Crystal, Method, Result
Al4C3(0001) [R-3m]/Ca2PI(0001) [R-3m] stack, r2SCAN+rVV10, work of separation 0.19 J/m²; shortest distance across 3.31 Å; interface dipole 0.28 eV
Fm-3m LaS(100) on Pm-3m ZrIr3(100), r2SCAN+rVV10, work of separation 3.55 J/m²; shortest distance across 3.02 Å; contact potential -2.95 eV